{"formula": "AgAu14Ge", "sg": "Amm2", "xc": "r2SCAN", "plasma frequency ω_p [eV]": 5.67, "root-mean-square Fermi velocity [×10⁵ m/s]": 8.29, "product of electrical resistivity ρ and carrier mean free path λ [×10⁻¹⁶ Ω m²]": 13.6, "lowest plasma frequency ω_p [eV]": 5.40, "ħω_p (max) [eV]": 5.90, "product of resistivity and electron mean free path along the most favourable axis [×10⁻¹⁶ Ω m²]": 13.0}
{"formula": "La5SnSb4", "sg": "I4/m", "xc": "r2SCAN+rVV10", "density of states at the Fermi energy including spin-orbit interaction [per eV per atom]": 0.46}
{"formula": "Ba2CuFe2F14", "sg": "C2/c", "xc": "r2SCAN+U", "Cu local moment [Bohr magnetons]": -1.16, "Fe local moment [Bohr magnetons]": 3.64}
{"formula": "Zr5CoSb3", "sg": "P63/mcm", "xc": "r2SCAN", "electric field gradient V_zz at Co [×10²¹ V/m²]": 0.50, "cobalt electric field gradient (EFG) asymmetry parameter": 0.00, "magnitude of e²qQ/h at the Co site [MHz]": 5.04, "highest pure quadrupole resonance frequency of cobalt [MHz]": 1.08, "electric field gradient V_zz at Sb [×10²¹ V/m²]": -6.62, "antimony electric field gradient (EFG) asymmetry parameter": 0.78}